| compound | symmetry | method | energy of formation [eV/atom] |
|---|---|---|---|
| YRhGa4 | Pmma | r2SCAN | -0.64 |
| Sr3SnGe3 | Cmcm | r2SCAN | -0.63 |
| Y4Pt5Zn | C2/m | r2SCAN | -1.23 |
| Rb2AlF5 | P4/mmm | r2SCAN | -3.52 |
| Y4COS2 | P2/m | r2SCAN | -2.11 |
| Ti3CoNi2 | P-3m1 | r2SCAN | -0.34 |
| Sr2RuPt3Ge4 | P-4m2 | r2SCAN | -0.79 |
| Na2SrU2O7 | I4/mmm | r2SCAN+U | -3.12 |
| LaMg4 | I4/m | r2SCAN | -0.07 |
| DyCo(CN)6·4H2O | Cmcm | r2SCAN+rVV10 | -0.59 |
| Co2HfGe | Fm-3m | r2SCAN | -0.43 |
| Co3NiN | Pm-3m | r2SCAN | 0.08 |
| Cs2CuH4F10 | P21/c | r2SCAN | -1.97 |
| Ba2AuIn3 | Cm | r2SCAN | -0.66 |
| RbAg5S3 | P-62c | r2SCAN | -0.40 |
| Co4CuGa5 | P4/mmm | r2SCAN | -0.15 |
| Cm2TeI2 | R-3m | r2SCAN+rVV10 | -1.42 |
| HgNp(PO4)2 | C2/m | r2SCAN+U | -2.50 |
| Hf2WFe5B2 | P4/mbm | r2SCAN | -0.24 |
| CaRu4B4 | P42/nmc | r2SCAN | -0.34 |
| C11H11NO3S2 | P-1 | r2SCAN+rVV10 | -0.11 |
| V2FeSi | Ama2 | r2SCAN | -0.41 |
| Pt2PdAl | Fmmm | r2SCAN | -0.71 |
| CrTiO3(OH) | Pmc21 | r2SCAN+U | -2.50 |
| Sr3CuGa3 | C2/m | r2SCAN | -0.38 |
| PbEuTeO6 | P312 | r2SCAN | -1.66 |
| YZn2Ga2 | I4/mmm | r2SCAN | -0.52 |
| Mg5GeBr12 | C2/m | r2SCAN+rVV10 | -1.51 |
| Sc6SiSe2S3 | C2/m | r2SCAN | -1.82 |
| V6W5Cr | Immm | r2SCAN | -0.04 |
| perovskite TlMnF3 | - | r2SCAN+U | -2.58 |
| Fr2CuVS4 | Fddd | r2SCAN+rVV10 | -1.21 |